Q: What does transition-state theory on r2SCAN+rVV10 give for the reaction C3H7O* + H2O → iPrOH + OH* at a full inhibitor layer of isopropanol (bound by iPrOH → C3H7O* + ½ H2; 4.0 per nm²) on bare W(110) (1.48 nm² cell, gas at 10 Pa) (remark: this method missed its lab check on layers' densities and losses; includes a rearrangement of the surface; the loss may only thin the layer; the top comes before the co-reactant splits)?
A: The log10 of the site-normalised net rate (s⁻¹) at 150 °C, parallel reactions not considered is -1.9, the log10 of the site-normalised net rate (s⁻¹) at 250 °C, parallel reactions not considered is -0.3, the log10 of the site-normalised net rate (s⁻¹) at 350 °C, parallel reactions not considered is 0.7 and the log10 of the site-normalised net rate (s⁻¹) at 450 °C, parallel reactions not considered is 1.3.

Task: estimate the optB88-vdW//r2SCAN+rVV10 result for the reaction [C6H6N]* + WOCl4 → Cl* + [C6H6N]WOCl3 at a full inhibitor layer of aniline (bound by aniline + OH* → C6H6N* + H2O; 4.5 per nm²), less one molecule per cell, on a-Al2O3 (7.2 OH/nm²) (supercell area of 1.11 nm²) (remark: not checked against measurements; one patch of a glass that a learned potential made; the slab has a lower form).
Answer: reaction energy including product desorption, relative to the separated reactants -0.23 eV

Q: What does rev-vdW-DF2//r2SCAN+rVV10 give for MoO2Cl2 adsorbed on a full inhibitor layer of benzaldehyde (bound by benzaldehyde → benzaldehyde*; 2.2 per nm²) on bare TiN(100) (1.78 nm² cell) (remark: not checked against measurements; its electronic state is in doubt)?
A: The non-dissociative adsorption energy (negative if bound) is -1.39 eV.

Task: estimate the r2SCAN+rVV10 result for MoCl5 adsorbed on a full inhibitor layer of butylphosphonic acid (bound by BuPO3H2 → PC4H10O3* + ½ H2; 4.8 per nm²), less one molecule per cell, on Pt(111) (clean surface) (supercell area of 1.67 nm²) (remark: the reference layer relaxed to a lower form).
Answer: shortest Cl–H distance between the molecule and an inhibitor (Cl in the molecule, H in the inhibitor) 2.17 Å, minimum Cl(molecule)–Pt(surface) distance 2.46 Å, shortest Mo–O distance between the molecule and an inhibitor (Mo in the molecule, O in the inhibitor) 2.01 Å, height of the precursor's Mo relative to the undisturbed layer's topmost non-H atom -3.2 Å and Bader charge of the adsorbate -0.67 e

Q: What does transition-state theory on HSE06-D3(BJ)//r2SCAN+rVV10 give for the reaction O-H* + Hf(NEtMe)4 → O-Hf(NEtMe)3* + HNEtMe (Hf(NEtMe)4 = tetrakis(ethylmethylamido)hafnium) at a full inhibitor layer of ethanol (bound by EtOH + OH* → C2H5O* + H2O; 5.9 per nm²), less one molecule per cell, on a-HfO2 (6.7 OH/nm²) (in-plane cell area 1.19 nm², pressure of the gas 10 Pa) (remark: not checked against measurements; crowded by its periodic images; one patch of a glass that a learned potential made; with estimated vibrations)?
A: The decadic logarithm of the rate coefficient in s⁻¹ for reaction out of the adsorbed state at 250 °C is -12.6.

Task: estimate the r2SCAN+rVV10 result for tetrakis(dimethylamido)hafnium adsorbed on a full inhibitor layer of (dimethylamino)trimethylsilane (bound by SiMe3(NMe2) → SiC5H14N* + ½ H2; 1.9 per nm²), less one molecule per cell, on bare cubic TaN(100), distorted (1.54 nm² cell) (remark: the ideal slab's distortion is peculiar to this cell).
Answer: minimum N(molecule)–Ta(surface) distance 2.24 Å, minimum Hf(molecule)–N(surface) distance 2.26 Å, height of the precursor's Hf relative to the undisturbed layer's topmost non-H atom -1.8 Å and Bader charge of the adsorbate -0.07 e

Q: What does optB88-vdW//r2SCAN+rVV10 give for the reaction N-H* + Ru(EtCp)2 → N-Ru(EtCp)* + EtCpH (Ru(EtCp)2 = bis(ethylcyclopentadienyl)ruthenium) at a full inhibitor layer of pinacolborane (bound by HBpin + H* → BC6H12O2* + H2; 1.7 per nm²) on amorphous Si3N4 with 4.3×10¹⁴ cm⁻² NH2 and 4.3×10¹⁴ cm⁻² NH (supercell area of 1.16 nm²) (remark: not checked against measurements; its edge-sharing tetrahedra may be unusually reactive; one patch of a glass that a learned potential made; the slab has a lower form)?
A: The transition-state energy relative to the separated reactants is 1.48 eV, the reaction barrier from the adsorbed state is 2.46 eV, the ETS(inhibited) − ETS(uninhibited), each at its best site is 0.18 eV, the energy of the adsorbed products relative to the separated reactants is 0.99 eV and the reaction energy including product desorption, relative to the separated reactants is 2.21 eV.

Q: What does rev-vdW-DF2//r2SCAN+rVV10 give for the reaction MoOCl4 → MoCl4* + O* on Si(100)-(2×1), with one NH2 and one H on each dimer, and every NH2 on the same side of the row (1.18 nm² cell) (remark: r2SCAN+rVV10 missed its lab check on barriers; an electron probably moves on adsorption)?
A: The reaction barrier from the adsorbed state is 0.96 eV.

Task: estimate the transition-state theory on optB88-vdW//r2SCAN+rVV10 result for the reaction HfCp2Me2 → C12H15Hf* + H* (by C-H scission; HfCp2Me2 = bis(cyclopentadienyl)dimethylhafnium) at a full inhibitor layer of butanal (bound by butanal → C4H7O* + ½ H2; 3.8 per nm²), less one molecule per cell, on bare Ru(0001) (1.57 nm² cell, gas at 10 Pa) (remark: not checked against measurements; an unconfirmed saddle; assumes that the H is carried off; with estimated vibrations).
Answer: log10 of the site-normalised net rate (s⁻¹) at 150 °C, parallel reactions not considered 4.1, log10 of the site-normalised net rate (s⁻¹) at 250 °C, parallel reactions not considered 3.8 and log10 of the site-normalised net rate (s⁻¹) at 350 °C, parallel reactions not considered 2.9

Task: estimate the r2SCAN+rVV10 result for MoO2Cl2 adsorbed on a full inhibitor layer of hexanethiol (bound by HexSH → C6H13S* + ½ H2; 5.9 per nm²), less one molecule per cell, on Mo(110) (clean surface) (supercell area of 1.54 nm²) (remark: not checked against measurements; it binds more strongly between the inhibitors; the adsorbed precursor is ionized, so this holds only at about one per cell; the reference layer relaxed to a lower form).
Answer: non-dissociative adsorption energy (negative if bound) -0.90 eV

Q: What does transition-state theory on r2SCAN+rVV10 give for the reaction O-H* + SiH2I2 → O-SiH2I* + HI at a full inhibitor layer of (dimethylamino)trimethylsilane (bound by SiMe3(NMe2) + H* → SiC3H9* + C2H7N; 2.8 per nm²), less one molecule per cell, on a-SiO2 (4.1 OH/nm²) (in-plane cell area 1.45 nm², pressure of the gas 10 Pa) (remark: not checked against measurements; from a constrained structure, not a true saddle; one patch of a glass that a learned potential made; the slab has a lower form; with estimated vibrations)?
A: The Arrhenius activation energy at 400 °C, relative to the adsorbed state is 0.87 eV, the log10 of the attempt frequency for reaction from the adsorbed state in s⁻¹ at 400 °C is 12.0, the decadic logarithm of the rate coefficient in s⁻¹ for reaction out of the adsorbed state at 400 °C is 5.5, the common logarithm of the rate coefficient for the reverse process (per second) at 400 °C is 5.2 and the log10 of the reaction probability per surface collision at 400 °C is -8.6.

Q: What does r2SCAN+rVV10 give for the reaction O-H* + HfCl4 → O-HfCl3* + HCl at a full inhibitor layer of butylphosphonic acid (bound by BuPO3H2 → PC4H10O3* + H*; 2.8 per nm²) on native cobalt oxide, modelled as wurtzite CoO(0001) with 5.7 bridging OH/nm² (supercell area of 1.40 nm²) (remark: an unconfirmed saddle; other bonds change too)?
A: The reacting H···Cl separation at the transition state is 1.82 Å, the reacting Hf···O separation at the transition state is 2.22 Å, the reacting O···H separation at the transition state is 1.04 Å and the reacting Hf···Cl separation at the transition state is 3.64 Å.

Task: estimate the optB88-vdW//r2SCAN+rVV10 result for the reaction Ge-H* + Hf(NEtMe)4 → Ge-Hf(NEtMe)3* + HNEtMe (Hf(NEtMe)4 = tetrakis(ethylmethylamido)hafnium) on hydrogen-passivated Si0.5Ge0.5(100)-(2×1) surface with a single H on every dimer atom (supercell area of 1.22 nm²) (remark: not checked against measurements; one random arrangement of the alloy).
Answer: energy of the adsorbed products relative to the separated reactants -1.29 eV, reaction energy including product desorption, relative to the separated reactants -0.62 eV and desorption energy of the gaseous by-product 0.67 eV

Q: What does rev-vdW-DF2//r2SCAN+rVV10 give for the reaction [C6H6N]* + HfCl4 → Cl* + [C6H6N]HfCl3 at a full inhibitor layer of aniline (bound by aniline + OH* → C6H6N* + H2O; 3.3 per nm²) on hydroxylated hexagonal La2O3(0001), with 10.0 OH per nm² (1.20 nm² cell) (remark: not checked against measurements; other bonds change too; the slab has a lower form; the surface has many forms, and lower ones may exist)?
A: The reaction energy including product desorption, relative to the separated reactants is 0.04 eV.

Q: What does rev-vdW-DF2//r2SCAN+rVV10 give for H2O adsorbed on a full inhibitor layer of 1-hexyne (bound by BuCCH → C6H9* + ½ H2; 6.1 per nm²) on Cu(111) (clean surface) (supercell area of 1.48 nm²) (remark: r2SCAN+rVV10 missed its lab check on layers' densities and losses; includes a rearrangement of the surface)?
A: The non-dissociative adsorption energy (negative if bound) is -0.06 eV.

Q: What does optB88-vdW//r2SCAN+rVV10 give for bis(ethylcyclopentadienyl)ruthenium adsorbed on a full inhibitor layer of butanethiol (bound by BuSH + OH* → C4H9S* + H2O; 5.5 per nm²) on hydroxylated wurtzite ZnO(0001), with 5.6 bridging OH per nm² (1.44 nm² cell) (remark: not checked against measurements; the polar slab has an unscreened field)?
A: The non-dissociative adsorption energy (negative if bound) is -0.66 eV.